{"formula": "Rh3Sn/Rh(111) at −1% strain, 60 °C, 100 Pa", "xc": "RPBE", "remark": "counted from water less hydrogen", "energy of adsorbed O [eV]": 1.03}
{"formula": "osmium (0001) facet at a temperature of 25 °C, a pressure of 10000 Pa and a strain of +2%", "xc": "RPBE", "remark": "counted from water less hydrogen", "energy of adsorbed O [eV]": -0.20}
{"formula": "Pt/Ru(0001) (ε = −2%, T = 250 °C, p = 10000 Pa)", "xc": "VASP (RPBE)", "remark": "counted from water less hydrogen", "energy of adsorbed O [eV]": 2.01}
{"formula": "Pt/Ir(111), 190 °C, 10000 Pa", "xc": "RPBE", "remark": "counted from water less hydrogen", "energy of adsorbed O [eV]": 2.00}
{"formula": "Os/Re/Rh(111) at 190 °C and 10000 Pa", "xc": "Our DFT code (PBE)", "remark": "counted from water less hydrogen", "energy of adsorbed O [eV]": -0.06}
{"formula": "Os/Ru(0001) (ε = +1.5%, T = 275 °C, p = 10000 Pa)", "xc": "Our DFT code (PBE)", "remark": "counted from water less hydrogen", "energy of adsorbed O [eV]": -0.23}
{"formula": "rhodium on the (0001) face of ruthenium (temperature 90 °C, pressure 100 Pa)", "xc": "VASP (RPBE)", "remark": "counted from water less hydrogen", "energy of adsorbed O [eV]": 0.77}